Simulation summary

Task: estimate the HSE06 on r2SCAN geometries result for an O atom (bonded to 1 In, 2 Ga and 1 Zn; to 1 In, 1 Ga and 1 Zn without the defect; 2.94 Å from the defect) at interstitial H (charge -1; as H on metal; nearest metals In at 1.7 Å, Zn at 3.2 Å, Ga at 3.4 Å, Ga at 3.7 Å and Zn at 3.8 Å) in amorphous InGaZnO4 with a low mass density of 4.75 g cm⁻³ (remark: such values missed their lab check; a learned potential made the glass; usually not the lowest form at this charge; the sign means little, as η is near 1).
Answer: quadrupole coupling C_Q of ¹⁷O -2.99 MHz